First-principles data

## HgIn$_4$Te$_3$ in P2/c
r2SCAN+rVV10 results
Hg a-axis RMS displacement at 298 K: 0.142 Å
b-axis RMS displacement of Hg at 298 K: 0.150 Å
rms displacement of Hg along c at 298 K: 0.157 Å
In a-axis RMS displacement at 298 K: 0.148 Å
b-axis RMS displacement of In at 298 K: 0.154 Å
rms displacement of In along c at 298 K: 0.150 Å

## Cr$_2$NiB$_2$ in Immm
DFT (r2SCAN) results
Cr a-axis RMS displacement at 298 K: 0.054 Å
b-axis RMS displacement of Cr at 298 K: 0.056 Å
rms displacement of Cr along c at 298 K: 0.052 Å
Ni a-axis RMS displacement at 298 K: 0.063 Å
b-axis RMS displacement of Ni at 298 K: 0.052 Å
rms displacement of Ni along c at 298 K: 0.056 Å

## Ac$_2$(CN$_2$)S$_2$ in C2/m
DFT (r2SCAN) results
N a-axis RMS displacement at 298 K: 0.086 Å
b-axis RMS displacement of N at 298 K: 0.112 Å
rms displacement of N along c at 298 K: 0.103 Å
S a-axis RMS displacement at 298 K: 0.087 Å
b-axis RMS displacement of S at 298 K: 0.103 Å
rms displacement of S along c at 298 K: 0.102 Å

## calcium borohydride borate in Cmc2$_1$
DFT (r2SCAN) results
Ca a-axis RMS displacement at 298 K: 0.109 Å
b-axis RMS displacement of Ca at 298 K: 0.119 Å
rms displacement of Ca along c at 298 K: 0.105 Å
H a-axis RMS displacement at 298 K: 0.196 Å
b-axis RMS displacement of H at 298 K: 0.201 Å
rms displacement of H along c at 298 K: 0.199 Å

## BaAlGeH in P3m1
DFT (r2SCAN) results
rms displacement of Ba along c at 298 K: 0.100 Å
√⟨u_⊥c²⟩ of Ba at 298 K: 0.090 Å
rms displacement of Al along c at 298 K: 0.093 Å
√⟨u_⊥c²⟩ of Al at 298 K: 0.087 Å
rms displacement of Ge along c at 298 K: 0.114 Å
√⟨u_⊥c²⟩ of Ge at 298 K: 0.081 Å

## wurtzite beryllium telluride in P6$_3$mc
DFT (r2SCAN) results
rms displacement of Be along c at 298 K: 0.098 Å
√⟨u_⊥c²⟩ of Be at 298 K: 0.099 Å
rms displacement of Te along c at 298 K: 0.079 Å
√⟨u_⊥c²⟩ of Te at 298 K: 0.083 Å

## AsS2 in P21
r2SCAN+rVV10 results
As a-axis RMS displacement at 298 K: 0.138 Å
b-axis RMS displacement of As at 298 K: 0.116 Å
rms displacement of As along c at 298 K: 0.127 Å
S a-axis RMS displacement at 298 K: 0.140 Å
b-axis RMS displacement of S at 298 K: 0.126 Å
rms displacement of S along c at 298 K: 0.126 Å

## NZP-type KHf$_2$(PO$_4$)$_3$
DFT (r2SCAN) results
rms displacement of O along c at 298 K: 0.115 Å
√⟨u_⊥c²⟩ of O at 298 K: 0.118 Å

## Ba$_3$Mg$_2$As$_4$ in C2/m
r2SCAN+rVV10 results
Ba a-axis RMS displacement at 298 K: 0.104 Å
b-axis RMS displacement of Ba at 298 K: 0.106 Å
rms displacement of Ba along c at 298 K: 0.107 Å
Mg a-axis RMS displacement at 298 K: 0.101 Å
b-axis RMS displacement of Mg at 298 K: 0.100 Å
rms displacement of Mg along c at 298 K: 0.106 Å

## MgZr4O9 in C2/m
DFT (r2SCAN) results
O a-axis RMS displacement at 298 K: 0.073 Å
b-axis RMS displacement of O at 298 K: 0.074 Å
rms displacement of O along c at 298 K: 0.070 Å

## inverse perovskite Sr$_3$GeO in Pnma
r2SCAN+rVV10 results
Sr a-axis RMS displacement at 298 K: 0.113 Å
b-axis RMS displacement of Sr at 298 K: 0.109 Å
rms displacement of Sr along c at 298 K: 0.109 Å
Ge a-axis RMS displacement at 298 K: 0.111 Å
b-axis RMS displacement of Ge at 298 K: 0.106 Å
rms displacement of Ge along c at 298 K: 0.106 Å

## TmFeO3 in Pnma
r2SCAN+U results
O a-axis RMS displacement at 298 K: 0.071 Å
b-axis RMS displacement of O at 298 K: 0.079 Å
rms displacement of O along c at 298 K: 0.074 Å